Calculated properties

PBE0-D3(BJ) gives the gas-phase reaction Ir(dmap)3 → Ir(dmap)2 + dmap (dmap: 1-dimethylamino-2-propoxo) a Ir-O distance to the leaving ligand in the reactant of 1.994 Å, a Ir-N distance to the leaving ligand in the reactant of 2.215 Å, a total Wiberg-Mayer bond order to the leaving ligand of 0.90, a Bader charge on the leaving ligand in the reactant of -0.43 e and an electronic dissociation energy to unrelaxed fragments of 505 kJ/mol.